First-principles data

compound & case & method & remark & shortest bond length Mo-Mo [Å] & longest bond length Mo-Mo [Å] & shortest bond length Mo-C (to the adsorbate) [Å] & longest bond length Mo-C (to the adsorbate) [Å] \\
\hline
Mo(110) (clean surface) & surface Mo atom (bonded to 10 Mo, and to 3 C of the adsorbate; 0.1 Å above the adsorbate-free surface's top heavy atom) beside intact adsorbed thiophene, coverage = 0.89/nm2 & r2SCAN+rVV10 & at best metastable, as a reacted form is lower & 2.73 & 3.21 & 2.15 & 2.46 \\